Simulation summary

## hexagonal La$_2$O$_3$ (space group P$\bar{3}$m1, No. 164), carbon substitutional on lanthanum (C$_\text{La}$), Q = +1, at O sites with 4, 4 and 4 nearest neighbours, C1 point symmetry
HSE06 at r2SCAN's lattice results
remark: the structure may be metastable in r2SCAN
average C–O bond length over 3 bonds to the defect C: 1.294 Å

## zinc-blende GaAs (space group F-43m), S migration by the vacancy mechanism, path: the lowest for long-range travel, on As's site, paired with a vacancy of As, charge -2
DFT (r2SCAN) results
remark: a rival form or path lies close; this method missed its lab check
volume of migration, defined as +∂E$_m$/∂p: -10.1 Å^3
rate of change of the diffusion barrier with equibiaxial tensile strain in the (001) plane, lowest value over orientations: -36 meV/%
strain derivative of the migration barrier for biaxial strain in the (001) plane (tensile positive), maximum over orientations: 126 meV/%
(∂E$_m$/∂ε)_min over orientations, uniaxial stress along [110], tension positive: -102 meV/%
max. dE_m/dε over orientations (uniaxial stress ∥ [110], tensile ε > 0): 158 meV/%

## 4H-SiC (space group P6$_3$mc, No. 186), aluminum–silicon defect pair (Al$_\text{Si}$–Si$_\text{C}$), 4H polytype, charge 0, spin 1/2, on the quasi-cubic site of C and the quasi-cubic site of Si, about C3v symmetry, nucleus: Si with 4 C at 1.87 to 1.92 Å, 4.73 Å from the atom with the most spin, mean of 3 alike
PBEsol on HSE06 geometries results
Voronoi spin population of the atom: 0.015 electrons

## non-crystalline HfO$_2$ carrying 6.7 OH per nm² of surface, C atom (in C6H17HfN2O; bonded to 3 H and C; one of 2 alike) of the adsorbed product of the step O-Hf(NEtMe)3* + H2O → O-Hf(NEtMe)2(OH)* + HNEtMe (earlier: Hf(NEtMe)4 binds at O-H and loses NEtMe as HNEtMe), adsorbed at an areal density of 0.84/nm²
HSE06 ΔSCF on r2SCAN+rVV10 geometries results
remark: its lab check passed, but had no case like this; one small patch, and a learned potential made the glass; the product may have lower forms
C 1s BE (vs. E$_{vac}$ of the adsorbate-free surface, one-point calibration to experiment): 289.15 eV

## a-In-Ga-O (cation ratio In:Ga = 3:1), O atom (neighbours Ga at 1.85 Å (which has 4 O), In at 2.16 Å (5 O), In at 2.24 Å (3 O); 3.08 Å from the defect) at an O vacancy (charge 0; the missing O was bonded to 3 In; nearest metals In at 1.6 Å, In at 2.2 Å, In at 2.6 Å, In at 2.8 Å and Ga at 3.0 Å)
r2SCAN with half a core hole results
remark: such values missed their lab check; a learned potential made the glass
O K-edge XANES onset shift (same atom, with defect minus without): -0.35 eV
change in oxygen K-edge X-ray absorption centroid energy from that of the same atom without the defect: -0.29 eV

## Bi substituting for Zr in amorphous Zr$_{41}$Si$_{11}$N$_{48}$, avg. over sites
RPBE on r2SCAN geometries results
remark: not checked against measurements; a learned potential made the glass; some hops end in hardly any well; some hops differ from the host atom's; sites were chosen for an easy hop of the host's atom
ΔE$_a$ vs Zr self-diffusion, vacancy hop (barrier difference − binding): -0.79 eV

## InMe3 adsorbed on Si(111), with one OH on each top Si atom, coverage 0.87 per nm², reacted: split into InC2H7O (with OH from the surface, unbound) and CH3 (on Si), 1 In-C bond opened
rev-vdW-DF2//r2SCAN+rVV10 results
remark: not checked against measurements; an idealized termination; other products may be lower
reaction energy for chemisorption from the gas, with reaction at the surface (negative = exothermic): -1.07 eV

## SiHCl2 adsorbed on Si-terminated NbSi2(10-12) precovered with 5.2 I per nm², 1.53 nm² cell
optB88-vdW//rev-vdW-DF2 results
remark: the same calculation in rev-vdW-DF2 missed its lab check on clean surfaces
energy of formation from HCl(g), SiH$_4$(g) and H$_2$(g): -2.31 eV
E$_{ads}$ − E$_{ads}$(clean surface), positive if weaker: 0.20 eV

## α-cristobalite SiO2(101) with 4.9 single silanols per nm², reaction O-Ni(iPr-amd)* + H2S → O-Ni(SH)* + HiPr-amd (co-reactant's ligand exchange; following O-H* + Ni(iPr-amd)2 → O-Ni(iPr-amd)* + HiPr-amd; the grafted Ni is bonded to one O and one OH of the surface; iPr-amd = N,N'-diisopropylacetamidinato), 1.63 nm² cell
transition-state theory on HSE06-D3(BJ)//r2SCAN+rVV10 results
remark: r2SCAN+rVV10 missed its lab check on barriers; a lower path may exist; a spin crossing wasn't calculated; the reference surface isn't in its lowest form; the reference surface relaxed to a lower form
log10 of the reaction rate per free site in s⁻¹ from the gas at 1 Torr and 100 °C: -2.0
log10 of the reaction rate per free site in s⁻¹ from the gas at 1 Torr and 200 °C: -1.3
log10 of the reaction rate per free site in s⁻¹ from the gas at 1 Torr and 300 °C: -0.9
log10 of the reaction rate per free site in s⁻¹ from the gas at 1 Torr and 400 °C: -0.5
common logarithm of the rate constant in s⁻¹ for the adsorbed reactant to cross the barrier at 100 °C: 3.0
common logarithm of the rate constant in s⁻¹ for the adsorbed reactant to cross the barrier at 200 °C: 5.0

## amorphous In-Ga oxide (In:Ga = 1:1), O atom (bonded to 1 In and 2 Ga; 3.96 Å from the defect) at an O vacancy (charge 0; the missing O was bonded to 3 In and 1 Ga; nearest metals In at 1.7 Å, In at 2.0 Å, In at 2.4 Å, Ga at 2.4 Å and Ga at 3.4 Å)
DFT (r2SCAN) results
remark: such values missed their lab check; a learned potential made the glass; the sign means little, as η is near 1
¹⁷O quadrupolar coupling constant C_Q: -3.99 MHz
electric-field-gradient (EFG) asymmetry η: 0.90

## hydroxylated bixbyite In$_2$O$_3$(111) (3.4 bridging OH per nm²) with adsorbed F$_2$, coverage 0.56 per nm², reacted: split into 2 × F (on In), 1 F-F bond opened
ωB97M-V//r2SCAN+rVV10 results
remark: not checked against measurements; other products may be lower
reaction energy for chemisorption from the gas, with reaction at the surface (negative = exothermic): -3.70 eV

## Ge(100)-(2×1) passivated with one Cl per dimer atom, in which 0.8 Cl/nm² have been swapped for F, simulation cell with a 1.28 nm² cross-section parallel to the surface
RPBE//r2SCAN+rVV10 results
remark: r2SCAN+rVV10 missed its lab check on level shifts
vacuum potential energy step change from the unmodified surface, relative to the deep-slab potential: 0.07 eV